DFT results

crystal; space group; case; method; remark; result
wurtzite GaN; -; B incorporated on the Ga sublattice complexed with Mn incorporated on the Ga sublattice, charge -1, C1 symmetry, local vibrational mode: the 7th highest of 7, in a phonon gap; DFT (r2SCAN); -; "fraction of the mode's kinetic energy on one N atom 1.58 Å from the defect B atom 0.28; KE(defect B)/KE(mode) 0.21; fraction of the mode's kinetic energy on one N atom 1.66 Å from the defect B atom 0.14; fraction of the mode's kinetic energy on one N atom 1.69 Å from the defect B atom 0.10; fraction of the mode's kinetic energy on one N atom 1.71 Å from the defect B atom 0.06; fraction of the mode's kinetic energy on a nearby Mn atom 0.04"
interstitial-type O defect near the boundary of non-crystalline Al2O3 on non-crystalline In3GaZn2O8; -; 1.5 Å into the amorphous Al2O3 from interface 2, bonded to 2 O at charge +2, bonded to 2 Al + 1 Ga at charge -2; DFT (r2SCAN); "one site in one model; the glass itself may hold the carrier; the defect moves or rebonds away from this site; its depth differs with its charge; the same calculation in HSE06 missed its lab check"; (0/-2) charge transition level above the a-In3GaZn2O8 VBM 0.44 eV
fluorinated wurtzite ZnO(0001), with 5.6 bridging F per nm²; -; "surface F atom (bonded to H and Zn; 0.7 Å above the adsorbate-free surface's top heavy atom; one of 2 alike) beside reacted acetic acid (split into C2H3O2 (on Zn) and H (on F)), coverage 0.92 per nm²"; r2SCAN ΔSCF on r2SCAN+rVV10 geometries; "its lab check passed, but had no case like this; the slab has an unscreened polarization field; the slab's own field lowers the top's lines by roughly 0.2 eV against the substrate's; other products may be lower"; binding energy Eb of the fluorine 1s level with respect to the vacuum level of the surface without adsorbates (calibrated to one measured line) 690.73 eV
the gas-phase reaction Ru(cyclo[CHCHCHCHN])(EtCp) + Si(OH)3(Si(OH)3) → Ru(cyclo[CHCHCHCHN])(Si(OH)3) + Si(OH)3(cyclo[C(CH2CH3)CHCHCHCH]); -; "second reactant: a molecular model of an oxygen vacancy, which is an Si-Si bond; surface modeled: silica"; ωB97M-V//ωB97X-D3(BJ); -; "Eckart tunneling correction factor for the highest transition state at 100 °C 1; Eckart tunneling correction factor for the highest transition state at 200 °C 1; Eckart tunneling correction factor for the highest transition state at 300 °C 1; Eckart tunneling correction factor for the highest transition state at 400 °C 1"
a-InGaZnO4 with 6.9 surface OH sites per nm²; -; band of the Al-O stretch of O bonded to Al and two Zn (one mode per cell) at the reacting site after the step O-AlCl2* + H2O → O-AlCl(OH)* + HCl (earlier: AlCl3 monomer binds at O-H and loses Cl as HCl), 1.2 nm² cell; DFT (PBEsol); "such values missed their lab check in r2SCAN+rVV10; one small patch, and a learned potential made the glass; the product may have lower forms"; vibrational frequency in the harmonic approximation 793 cm-1
F-43m ZnTe with [Br_Te] = 1.1×10²¹ cm⁻³ (6.25% of Te sites); -; periodic array of neutral dopants, at the undoped r2SCAN+rVV10 lattice, no spin-orbit coupling; LAK on r2SCAN geometries; not checked against measurements; "EF − EC (rigid-band approximation, undoped host at the same electron concentration) 0.572 eV; rigid-band DOS at EF of the host at the same n-type carrier concentration 8.3e+21 per eV per cm³"
amorphous In-Zn mixed oxide with a molar In-to-Zn ratio of 5:1; -; "O atom (bonded to 3 In and 1 Zn; 2.52 Å from the defect) at interstitial H (charge -1; as H on metal; nearest metals In at 1.8 Å, In at 1.9 Å, In at 2.1 Å, Zn at 3.1 Å and In at 3.4 Å)"; DFT (r2SCAN); "not checked against measurements; a learned potential made the glass; the structure isn't a minimum in HSE06; usually not the lowest form at this charge; without the cell's charged background, about 0.2 eV higher per unit of positive charge; with the core hole its sign may differ"; "initial-state O 1s binding energy relative to the average for oxygen in the defect-free film -0.02 eV; O 1s binding energy shift in the initial-state approximation, relative to the same atom without the defect -0.06 eV"
Ir(111)-(2×2) with 0.25 ML of O in fcc sites; -; Ti atom (bonded to 4 O, and to O of the surface) of intact adsorbed Ti(OMe)4, coverage 0.98 per nm²; RPBE ΔSCF on r2SCAN+rVV10 geometries; "its lab check passed, but had no case like this; its calibration, in a metal, may not carry over; a bond of the surface opens; less sure for a transition metal in a compound"; binding energy of the Ti 2p3/2 photoemission line (zero at the Fermi level, calibrated using one measured line) 455.72 eV
Ta2C; P-3m1; dissolved Nb, rich limits set by the pure elements or spontaneous vacancies, ignoring other compounds; DFT (r2SCAN); this method missed its lab check; "activation energy for Ta-vacancy-mediated diffusion at equilibrium under Ta-rich conditions, referenced to the most stable site 8.58 eV; C-rich equilibrium activation enthalpy of diffusion via V_Ta, with its most stable site as the zero of energy 7.48 eV"
cubic BN; -; C incorporated on the B sublattice complexed with O incorporated on the N sublattice, charge +1, spin 1/2, about C3v symmetry, nucleus: B with 4 N at 1.55 to 1.60 Å, 2.57 Å from the atom with the most spin, mean of 6 alike; r2SCAN on HSE06 geometries; in a test radical the isotropic part was over 25% off the all-electron value; "isotropic hyperfine parameter a for ¹¹B 6.82 MHz; A_dip(¹¹B) (A∥ = A_iso + 2A_dip) 1.41 MHz"
monoclinic HfO2(010) between TiN(001) electrodes with 7.5 more O per nm²; -; "N atom (bonded to 4 Ti at 2.02 to 2.17 Å and 1 Al at 2.06 Å; bonded to the added Al; 0.3 Å into the electrode from the electrode's outer plane) at Al on Ti's site (in the electrode's outer plane) in a stack"; LAK ΔSCF on r2SCAN geometries; "atoms' shifts narrowly missed their lab check; one small model of the interface"; EB(N 1s, with defect) − EB(N 1s, same atom without defect) -0.25 eV
reaction Si(OH)3-OGa(OH)2(H2O) + HF + H3O⁺ (aqueous Si–O cleavage, Ga silicate cluster model); -; 3 further explicit waters, etchant at 1 mol/L, its parts already together, associative path; ωB97M-V/SMD//B3LYP-D4; "this method missed its lab check; the metal has fewer neighbors than in many solids, so may react far more easily than its film; the metal may hold too few waters; forms with a further bridge, which can be much lower, were left out"; "gas-phase electronic term ΔE‡_gas of the Gibbs energy of activation at 25 °C 17.2 kJ mol⁻¹; continuum solvation correction ΔΔG_solv to the free-energy barrier at 25 °C 42.7 kJ mol⁻¹; zero-point component ΔE_ZPE of the Gibbs activation energy at 25 °C -4.8 kJ mol⁻¹; thermal enthalpy component of the free energy barrier at 25 °C -3.1 kJ mol⁻¹; entropic contribution (−TΔS‡) to the Gibbs free energy of activation at 25 °C 4.5 kJ mol⁻¹"
reaction Ta((CH3)3CN)(N(CH3)2)3* → Ta(CH3C(CH2)(CH3)N)(N(CH3)2)3* + H* on N-terminated ε-TaN(10-11); -; -; optB88-vdW//rev-vdW-DF2; the same calculation in rev-vdW-DF2 missed its lab check; "ETS − EIS, with the adsorbed reactant as initial state 0.52 eV; transition-state energy relative to the gas-phase reactant -3.79 eV"
the first transition state in the aqueous cleavage of the Si-N bond of SiF3-N(CH3)2 (a cluster model of SiCN) by F⁻; -; "3 further explicit waters, etchant at 1 mol/L, associative path; at this point: Si-F forms"; ωB97M-V/SMD//B3LYP-D4; -; "Wiberg bond order (WBO) of the silicon–nitrogen bond to the leaving group 0.84; net atomic charge of the silicon centre from intrinsic atomic orbitals 2.03 e; net atomic charge of the leaving N from IAO population analysis -0.73 e; Wiberg bond index of the forming Si–F bond 0.08"
Hf(HBr)(NH)Br(ads) → Hf(NH)Br(ads) + HBr(ads) on mixed-terminated (Hf/N) HfN(100); -; -; harmonic transition-state theory on r2SCAN+rVV10//rev-vdW-DF2; "the same calculation in rev-vdW-DF2 missed its lab check on barriers; freeing the products takes more than this barrier; a reactant or product has no intact minimum; further bonds break past the saddle"; "log10 of the forward rate coefficient in s⁻¹ at 200 °C 10.4; log10 of the forward rate coefficient in s⁻¹ at 300 °C 10.7; log10 of the forward rate coefficient in s⁻¹ at 400 °C 11.0"
monoclinic ZrO2; -; N incorporated on the O sublattice complexed with Ti incorporated on the Zr sublattice, charge +2, spin 1/2, on the O site with 3 Zr at a mean 2.09 Å, about C1 symmetry, nucleus: O with 3 Zr at 2.05 to 2.14 Å, 2.83 Å from the atom with the most spin; PBEsol on HSE06 geometries; -; "isotropic ¹⁷O HFCC -4.75 MHz; anisotropic ¹⁷O hyperfine coupling constant b (A∥ = a + 2b) -3.41 MHz; ¹⁷O quadrupole coupling constant -0.70 MHz; atomic spin population (Voronoi partitioning) 0.021 electrons"
orthorhombic ZrSi2; Cmcm; freestanding 4.71 nm thick membrane with (010) surface orientation, made, 31 atomic layers, both faces Si-terminated and cut 2.14 Å above the next Zr layer; PBEsol + non-self-consistent spin-orbit coupling on rescaled r2SCAN geometries; -; density of states at the Fermi level 0.309 states/(eV atom)
reaction ScCp3* → ScCp2* + (Cp)* on Al/Sc-terminated Al3Sc(111) precovered with 3.4 C2H5 per nm²; -; 2.03 nm² cell; harmonic transition-state theory on r2SCAN+rVV10//rev-vdW-DF2; "the same calculation in rev-vdW-DF2 missed its lab check on clean surfaces' barriers; the layer rearranges into a higher form than its reference, and a lower one may exist; only an estimate, as no saddle converged; may be too fast, as any rise to the separated fragments isn't counted"; "log10 of the forward rate coefficient in s⁻¹ at 200 °C 11.0; log10 of the forward rate coefficient in s⁻¹ at 300 °C 11.2; log10 of the forward rate coefficient in s⁻¹ at 400 °C 11.2"
reaction Cu(P(CH3)3)Cp(g) + 2 AlH3(N(CH3)3)(g) → CuAl(s) + AlCp(g) + 2 N(CH3)3(g) + P(CH3)3(g) + 3 H2(g); -; -; rev-vdW-DF2; this method missed its lab check, putting depositions too far uphill; "reaction energy (electronic) -0.04 eV; free energy of reaction, ΔGr, at 200 °C and a partial pressure of 1 bar for each gas -2.53 eV; free energy of reaction, ΔGr, at 300 °C and a partial pressure of 1 bar for each gas -3.00 eV; free energy of reaction, ΔGr, at 400 °C and a partial pressure of 1 bar for each gas -3.48 eV"
one Co dopant at a first-layer Ru lattice site of the Ru(10-11) slab; -; -; RPBE on rescaled rev-vdW-DF2 geometries; the same calculation in rev-vdW-DF2 missed its lab check on pure metals; energy change on replacing one Ru with Co (solid Ru and ferromagnetic solid Co reservoirs) 0.03 eV
bixbyite Y2O3; -; Zr incorporated on the Y sublattice complexed with Zr incorporated on the Y sublattice, charge -1, spin 1/2, on the Y site with 6 O at a mean 2.28 Å and the Y site with 6 O at a mean 2.28 Å, about C1 symmetry, nucleus: Zr with 6 O at 2.16 to 2.26 Å, part of the defect and with the most spin; r2SCAN on HSE06 geometries; "hardly checked against measurements for such a metal; the orbital term is left out, and may be large; the isotropic part lacks core polarization; in a test radical the isotropic part was over 25% off the all-electron value"; anisotropic component (A∥ − A_iso)/2 of the ⁹¹Zr hyperfine tensor -8.88 MHz
rhombohedral LaAlO3; R-3c; F incorporated on the O sublattice complexed with a missing La atom, in its lowest form at each charge; DD-r2SCAN; "rough, as the host's stress is far from linear; not checked against measurements"; "relaxation volume (charge state -1, electron reservoir at the VBM) -0.1 Å³; relaxation volume in charge state -1 with the Fermi level at the conduction band minimum 1.2 Å³"
the fcc Ir(111) / FeB-type TiSi(010) junction; -; listed from the bottom up, matched at 15:3 surface cells, strained by up to 1.3%, each crystal's close-packed rows turned from the last one's by 8°; PBEsol + Landauer transport; "the same calculation in r2SCAN missed its lab check on sharp joins of pure metals; an idealized interface"; "resistance-area product 4.25 fΩ m²; mean electron reflectivity seen from the lower Ir 91.9 %; R̄ for electrons incident from the upper TiSi 40.4 %; G/A (Landauer) 0.1554 ×10¹⁵ S/m²"
antiparallel bilayer of MgCl2 on HfS2 with its upper layer shifted 5/12 of the cell's long diagonal from AbC CbA stacking; -; sites lettered from the bottom, anions in capitals, strained to a common lattice, AbC AcB is at 1/3; r2SCAN+rVV10; not checked against measurements; "total energy relative to the AbC AcB stacking 7.21 meV per unit cell; spacing of the atomic planes bounding the van der Waals gap 3.166 Å; potential step (top vacuum minus bottom vacuum) 78.5 mV"
surface reaction Al(N(CH3)2)(C5H5)(ad) → Al(C5H5)(ad) + N(CH3)2(ad) on Al-terminated NiAl (100); -; -; harmonic transition-state theory on rev-vdW-DF2; "this method missed its lab check on barriers; an adsorbate's ring lies on the surface, and has nearly left its metal"; "log10 of the forward rate coefficient in s⁻¹ at 200 °C 1.9; log10 of the forward rate coefficient in s⁻¹ at 300 °C 3.9; log10 of the forward rate coefficient in s⁻¹ at 400 °C 5.3; lg(k_rev/s⁻¹) at 300 °C, site-normalised, unit coverages 4.6"
gaseous Gd(thd)3(bipy); -; from the crystal with space group P-1, 2 formula units per primitive cell, hypothetical packing copied from the Dy analogue; rev-vdW-DF2; -; "dipole moment μ 6.35 D; lowest harmonic vibrational wavenumber 14 cm-1; d_avg(Gd–O) 2.330 Å; d_avg(Gd–N) 2.594 Å"
anatase (TiO2); -; Zn diffusing interstitially, path: the lowest for long-range travel, charge +2; DFT (r2SCAN); not checked against measurements; "activation barrier for hopping 0.65 eV; migration volume (positive if pressure raises the barrier) 2.2 Å³; rate of change of the diffusion barrier with equibiaxial tensile strain in the (001) plane 60 meV/%; (∂Em/∂ε)_min over orientations, uniaxial stress along [100], tension positive -56 meV/%; largest (most positive) strain coefficient of the migration energy among orientations, under uniaxial tension along [100] 105 meV/%"
HfO2; Pca21; Ti on Hf's site, charge -2, spin 1, about C1 symmetry, nucleus: Ti with 7 O at 2.15 to 2.40 Å, part of the defect and with the most spin; hybrid DFT (HSE06); the electron may be partly the host's own; "atomic spin population (Voronoi partitioning) 1.659 electrons; integrated s spin density inside the atomic PAW sphere 0.008 electrons; Np↑ − Np↓ in the atom's PAW sphere 0.010 electrons; d-projected spin magnetization within the atom's PAW sphere 1.559 electrons"
amorphous InGaZnO_x (In/Ga/Zn molar ratio 4/1/1); -; "O atom (bonded to 2 In and 1 Ga; 3.82 Å from the defect) at an O vacancy (charge +2; the missing O was bonded to 2 In and 1 Ga; nearest metals In at 2.0 Å, Ga at 2.1 Å, In at 2.7 Å, Zn at 3.1 Å and Ga at 3.1 Å)"; HSE06 on r2SCAN geometries; "such values missed their lab check; a learned potential made the glass"; NQCC C_Q for ¹⁷O 4.73 MHz
reaction TiCpCl3* → Ti(cyclo[CCHCHCHCH])Cl3* + H* on Si-terminated C54-TiSi2(111) precovered with 17.6 Ti per nm²; -; 1.36 nm² cell; harmonic transition-state theory on r2SCAN+rVV10//rev-vdW-DF2; "the same calculation in rev-vdW-DF2 missed its lab check on clean surfaces' barriers; the program warned about an electronic state; an adsorbed state may be short-lived; it may split as it lands; only an estimate, as no saddle converged; may be too fast, as any rise to the separated fragments isn't counted; further bonds break past the saddle"; "log10 of the forward rate coefficient in s⁻¹ at 200 °C 9.8; log10 of the forward rate coefficient in s⁻¹ at 300 °C 10.4; log10 of the forward rate coefficient in s⁻¹ at 400 °C 10.9"
tetragonal Ti2N; P4_2/mnm; Ga incorporated on the N sublattice; optB86b-vdW on r2SCAN geometries; not checked against measurements; solution energy of Ga relative to bulk Ga and N2 6.89 eV
diffusion of subsurface N toward the Si/Ti-terminated TiSi(210) surface; -; axes b < c < a, the most weakly bound atom of an adsorbed layer of 10.3 N atoms/nm² (10 per cell), with the others left on the surface, from its most stable site 2.15 to 4.3 Å deep to that up to 2.15 Å deep; rev-vdW-DF2 + harmonic transition-state theory; "not checked against measurements; the layer reconstructs the surface, and other reconstructions may be lower"; "decadic logarithm of the 200 °C rate coefficient in s⁻¹ -0.2; decadic logarithm of the 300 °C rate coefficient in s⁻¹ 2.1; decadic logarithm of the 400 °C rate coefficient in s⁻¹ 3.7"